Simulation summary

Compound, Space group, Case, Functional, Remark, Electron effective mass [m_e]
Zr₂SnSiO₈, I4̄m2, -, DFT-PBE, -, 0.72
ZrBr2Cl2, P2, 2 + 2 superlattice, DFT (LDA), doubtful, 2.34
strontium dioxide, Cmcm, -, DFT-PBEsol, -, 1.08
MgZnCd₂Te₄, P4̄m2, 1 + 1 superlattice, DFT (LDA), -, 0.09
CaPbCl4, R-3m, 1 + 1 superlattice, DFT-PBE, -, 0.73
PdBrCl, P2/c, 2 + 2 superlattice, rev-vdW-DF2, -, 0.68
Zn₂SeS, P3m1, 2 + 2 superlattice, DFT-PBEsol, -, 0.13
InGaO₃ II, -, -, DFT-r2SCAN, -, 0.23
lead hafnium oxide, P4mm, -, DFT-PBE, -, 0.30
YTaO4, P21, -, PW91, -, 1.60
CdMg₃S₄, Cm, -, DFT-r2SCAN, -, 0.26
SnGe₃Te₂Se₂, R3m, 2 + 2 superlattice, DFT-r2SCAN, -, 0.26